Computed values

r²SCAN gives a tetragonal Ca₄IrAlSi₂(100) slab (I4/mcm, #140) a surface energy σ of 0.9 J/m2. r²SCAN predicts that a tetragonal TiNi₉Si₂(113) slab (P4/mmm, #123) (ISPIN = 1) has a surface energy σ of 2.2 J/m2. r²SCAN gives a cubic Fr₃OI(210) slab (Pm3̄m, #221) a surface energy σ of 0.1 J/m2. r2SCAN+rVV10 predicts that a tetragonal MgMo₃Co₄Ge₄(213) slab (I4̄2m, #121) (ISPIN = 1) (remark: may be polar) has a surface energy σ of 2.7 J/m2.